{"compound": "Fe3Co3Si2", "space_group": "R3m", "method": "DFT-r2SCAN", "mean linear thermal expansion (1000 K) [ppm/K]": 9.9, "mean linear thermal expansion (1300 K) [ppm/K]": 10.1}
{"compound": "A-type La₂O₃", "experiment": "linear thermal expansion coefficient = 12 10⁻⁶/K (298 to 1273 K)", "method": "DFT-r2SCAN", "mean linear thermal expansion (100 K) [ppm/K]": 8.3, "mean linear thermal expansion (200 K) [ppm/K]": 12.0, "mean linear thermal expansion (300 K) [ppm/K]": 13.2, "mean linear thermal expansion (400 K) [ppm/K]": 13.7, "mean linear thermal expansion (500 K) [ppm/K]": 14.0, "mean linear thermal expansion (700 K) [ppm/K]": 14.2}
{"compound": "tetragonal BiNi₂Y₅", "space_group": "I4/mcm", "method": "DFT-r2SCAN", "mean linear thermal expansion (1000 K) [ppm/K]": 17.3}
{"compound": "tetragonal CuZrGe₂", "space_group": "P4/nmm", "method": "DFT-r2SCAN", "mean linear thermal expansion (100 K) [ppm/K]": 7.4, "mean linear thermal expansion (200 K) [ppm/K]": 10.4, "mean linear thermal expansion (300 K) [ppm/K]": 11.1, "mean linear thermal expansion (400 K) [ppm/K]": 11.4, "mean linear thermal expansion (500 K) [ppm/K]": 11.6, "mean linear thermal expansion (700 K) [ppm/K]": 11.7}
{"compound": "FeAs2", "space_group": "Pnnm", "method": "DFT-r2SCAN", "mean linear thermal expansion (1000 K) [ppm/K]": 8.6, "mean linear thermal expansion (1300 K) [ppm/K]": 8.7}
{"compound": "Ti3Sn", "space_group": "Cmcm", "method": "DFT-r2SCAN", "mean linear thermal expansion (100 K) [ppm/K]": 6.1, "mean linear thermal expansion (200 K) [ppm/K]": 9.2, "mean linear thermal expansion (300 K) [ppm/K]": 10.0, "mean linear thermal expansion (400 K) [ppm/K]": 10.3, "mean linear thermal expansion (500 K) [ppm/K]": 10.5, "mean linear thermal expansion (700 K) [ppm/K]": 10.7}
{"compound": "orthorhombic ZnSeO₃", "space_group": "Pbca", "method": "DFT-r2SCAN", "mean linear thermal expansion (100 K) [ppm/K]": 7.4, "mean linear thermal expansion (200 K) [ppm/K]": 11.0, "mean linear thermal expansion (300 K) [ppm/K]": 12.4, "mean linear thermal expansion (400 K) [ppm/K]": 13.1, "mean linear thermal expansion (500 K) [ppm/K]": 13.5}
{"compound": "monoclinic TiBa₂O₄", "space_group": "P2₁/c", "method": "DFT-r2SCAN", "mean linear thermal expansion (100 K) [ppm/K]": 8.2, "mean linear thermal expansion (200 K) [ppm/K]": 10.5, "mean linear thermal expansion (300 K) [ppm/K]": 11.4, "mean linear thermal expansion (400 K) [ppm/K]": 11.9, "mean linear thermal expansion (500 K) [ppm/K]": 12.1, "mean linear thermal expansion (700 K) [ppm/K]": 12.4}
{"compound": "monoclinic Al₂Ag₂Se₃S", "space_group": "C2", "method": "DFT-r2SCAN", "mean linear thermal expansion (100 K) [ppm/K]": 2.6, "mean linear thermal expansion (200 K) [ppm/K]": 5.3, "mean linear thermal expansion (300 K) [ppm/K]": 6.3, "mean linear thermal expansion (400 K) [ppm/K]": 6.7, "mean linear thermal expansion (500 K) [ppm/K]": 6.9, "mean linear thermal expansion (700 K) [ppm/K]": 7.1}
{"compound": "trirutile Ta₂NiO₆", "method": "r²SCAN+U", "mean linear thermal expansion (100 K) [ppm/K]": 3.2, "mean linear thermal expansion (200 K) [ppm/K]": 5.2, "mean linear thermal expansion (300 K) [ppm/K]": 6.4, "mean linear thermal expansion (400 K) [ppm/K]": 7.0, "mean linear thermal expansion (500 K) [ppm/K]": 7.4, "mean linear thermal expansion (700 K) [ppm/K]": 7.8}
{"compound": "B-Nb₂O₅", "experiment": "Nb2O5 (phase not stated): linear thermal expansion coefficient = 0 10⁻⁶/K (300 to 473 K)", "method": "DFT-r2SCAN", "mean linear thermal expansion (100 K) [ppm/K]": 0.9, "mean linear thermal expansion (200 K) [ppm/K]": 2.7, "mean linear thermal expansion (300 K) [ppm/K]": 3.8, "mean linear thermal expansion (400 K) [ppm/K]": 4.3, "mean linear thermal expansion (500 K) [ppm/K]": 4.6, "mean linear thermal expansion (700 K) [ppm/K]": 4.9}
{"compound": "trigonal Ir₂SrP₂", "space_group": "P3₂21", "method": "DFT-r2SCAN", "mean linear thermal expansion (100 K) [ppm/K]": 4.0, "mean linear thermal expansion (200 K) [ppm/K]": 6.1, "mean linear thermal expansion (300 K) [ppm/K]": 6.9, "mean linear thermal expansion (400 K) [ppm/K]": 7.3, "mean linear thermal expansion (500 K) [ppm/K]": 7.5, "mean linear thermal expansion (700 K) [ppm/K]": 7.6}
{"compound": "MgCd3Te4", "space_group": "P-43m", "method": "r²SCAN+rVV10", "mean linear thermal expansion (1000 K) [ppm/K]": 5.2, "mean linear thermal expansion (1300 K) [ppm/K]": 5.2}
{"compound": "α-WB", "space_group": "I4₁/amd", "method": "DFT-r2SCAN", "mean linear thermal expansion (1000 K) [ppm/K]": 6.9, "mean linear thermal expansion (1300 K) [ppm/K]": 7.0}
{"compound": "orthorhombic Mn₃B₄", "space_group": "Immm", "method": "DFT-r2SCAN", "mean linear thermal expansion (100 K) [ppm/K]": 2.1, "mean linear thermal expansion (200 K) [ppm/K]": 5.4, "mean linear thermal expansion (300 K) [ppm/K]": 7.3, "mean linear thermal expansion (400 K) [ppm/K]": 8.4, "mean linear thermal expansion (500 K) [ppm/K]": 9.1, "mean linear thermal expansion (700 K) [ppm/K]": 9.7}
{"compound": "pyrochlore Ru₂Ca₂O₇", "method": "DFT-r2SCAN", "mean linear thermal expansion (1000 K) [ppm/K]": 9.1, "mean linear thermal expansion (1300 K) [ppm/K]": 9.2}
{"compound": "Ge(SeO3)2", "space_group": "Pa-3", "method": "DFT-r2SCAN", "mean linear thermal expansion (1000 K) [ppm/K]": 10.7, "mean linear thermal expansion (1300 K) [ppm/K]": 10.9}
{"compound": "tetragonal Ag₂SrGe₂", "space_group": "I4/mmm", "method": "DFT-r2SCAN", "mean linear thermal expansion (100 K) [ppm/K]": 14.8, "mean linear thermal expansion (200 K) [ppm/K]": 17.6, "mean linear thermal expansion (300 K) [ppm/K]": 18.3, "mean linear thermal expansion (400 K) [ppm/K]": 18.5, "mean linear thermal expansion (500 K) [ppm/K]": 18.7, "mean linear thermal expansion (700 K) [ppm/K]": 18.8}
{"compound": "hexagonal AgZr₅Sb₃", "space_group": "P6₃/mcm", "method": "DFT-r2SCAN", "mean linear thermal expansion (100 K) [ppm/K]": 7.1, "mean linear thermal expansion (200 K) [ppm/K]": 9.2, "mean linear thermal expansion (300 K) [ppm/K]": 9.8, "mean linear thermal expansion (400 K) [ppm/K]": 10.0, "mean linear thermal expansion (500 K) [ppm/K]": 10.1, "mean linear thermal expansion (700 K) [ppm/K]": 10.2}
{"compound": "orthorhombic SnGe₃O₈", "space_group": "Immm", "method": "DFT-r2SCAN", "mean linear thermal expansion (100 K) [ppm/K]": 1.9, "mean linear thermal expansion (200 K) [ppm/K]": 4.3, "mean linear thermal expansion (300 K) [ppm/K]": 5.8, "mean linear thermal expansion (400 K) [ppm/K]": 6.6, "mean linear thermal expansion (500 K) [ppm/K]": 7.2, "mean linear thermal expansion (700 K) [ppm/K]": 7.7}
{"compound": "chalcopyrite SnCdP₂", "method": "r²SCAN+rVV10", "mean linear thermal expansion (100 K) [ppm/K]": 1.0, "mean linear thermal expansion (200 K) [ppm/K]": 3.7, "mean linear thermal expansion (300 K) [ppm/K]": 4.6, "mean linear thermal expansion (400 K) [ppm/K]": 5.0, "mean linear thermal expansion (500 K) [ppm/K]": 5.2, "mean linear thermal expansion (700 K) [ppm/K]": 5.4}
{"compound": "L12 Pt₃Ti", "method": "DFT-r2SCAN", "mean linear thermal expansion (1000 K) [ppm/K]": 9.7, "mean linear thermal expansion (1300 K) [ppm/K]": 9.8}
{"compound": "Zr2Ga", "space_group": "I4/mcm", "method": "DFT-r2SCAN", "mean linear thermal expansion (100 K) [ppm/K]": 6.4, "mean linear thermal expansion (200 K) [ppm/K]": 8.6, "mean linear thermal expansion (300 K) [ppm/K]": 9.2, "mean linear thermal expansion (400 K) [ppm/K]": 9.5, "mean linear thermal expansion (500 K) [ppm/K]": 9.7, "mean linear thermal expansion (700 K) [ppm/K]": 9.9}
{"compound": "cubic Rh₂As", "space_group": "Fm-3m", "method": "DFT-r2SCAN", "mean linear thermal expansion (100 K) [ppm/K]": 5.0, "mean linear thermal expansion (200 K) [ppm/K]": 7.6, "mean linear thermal expansion (300 K) [ppm/K]": 8.3, "mean linear thermal expansion (400 K) [ppm/K]": 8.6, "mean linear thermal expansion (500 K) [ppm/K]": 8.8, "mean linear thermal expansion (700 K) [ppm/K]": 8.9}
{"compound": "forsterite (Mg2SiO4)", "space_group": "Pnma", "method": "DFT-r2SCAN", "mean linear thermal expansion (1000 K) [ppm/K]": 12.0, "mean linear thermal expansion (1300 K) [ppm/K]": 12.2}
{"compound": "tetragonal AgBaSeF", "space_group": "P4/nmm", "method": "DFT-r2SCAN", "mean linear thermal expansion (100 K) [ppm/K]": 17.2, "mean linear thermal expansion (200 K) [ppm/K]": 20.0, "mean linear thermal expansion (300 K) [ppm/K]": 21.0, "mean linear thermal expansion (400 K) [ppm/K]": 22.0, "mean linear thermal expansion (500 K) [ppm/K]": 22.0, "mean linear thermal expansion (700 K) [ppm/K]": 22.0}
{"compound": "hexagonal Cu₂La", "space_group": "P6/mmm", "method": "DFT-r2SCAN", "mean linear thermal expansion (100 K) [ppm/K]": 9.5, "mean linear thermal expansion (200 K) [ppm/K]": 11.7, "mean linear thermal expansion (300 K) [ppm/K]": 12.2, "mean linear thermal expansion (400 K) [ppm/K]": 12.4, "mean linear thermal expansion (500 K) [ppm/K]": 12.6, "mean linear thermal expansion (700 K) [ppm/K]": 12.7}
{"compound": "Ca5VO6", "space_group": "C2/m", "method": "r²SCAN+U", "mean linear thermal expansion (1000 K) [ppm/K]": 13.0, "mean linear thermal expansion (1300 K) [ppm/K]": 13.1}
{"compound": "orthorhombic GeSe₂", "space_group": "Fdd2", "method": "r²SCAN+rVV10", "mean linear thermal expansion (1000 K) [ppm/K]": 12.1}
{"compound": "tetragonal Cu₄O₃", "space_group": "I4₁/amd", "method": "DFT-r2SCAN", "mean linear thermal expansion (100 K) [ppm/K]": 0.8, "mean linear thermal expansion (200 K) [ppm/K]": 3.1, "mean linear thermal expansion (300 K) [ppm/K]": 4.7, "mean linear thermal expansion (400 K) [ppm/K]": 5.6, "mean linear thermal expansion (500 K) [ppm/K]": 6.0, "mean linear thermal expansion (700 K) [ppm/K]": 6.5}
{"compound": "marcasite-type RuSb2", "space_group": "Pnnm", "method": "DFT-r2SCAN", "mean linear thermal expansion (100 K) [ppm/K]": 4.6, "mean linear thermal expansion (200 K) [ppm/K]": 6.7, "mean linear thermal expansion (300 K) [ppm/K]": 7.2, "mean linear thermal expansion (400 K) [ppm/K]": 7.4, "mean linear thermal expansion (500 K) [ppm/K]": 7.5, "mean linear thermal expansion (700 K) [ppm/K]": 7.6}
{"compound": "cubic GaCr₃", "space_group": "Pm-3n", "method": "DFT-r2SCAN", "mean linear thermal expansion (100 K) [ppm/K]": 8.8, "mean linear thermal expansion (200 K) [ppm/K]": 13.2, "mean linear thermal expansion (300 K) [ppm/K]": 14.3, "mean linear thermal expansion (400 K) [ppm/K]": 14.8, "mean linear thermal expansion (500 K) [ppm/K]": 15.0, "mean linear thermal expansion (700 K) [ppm/K]": 15.1}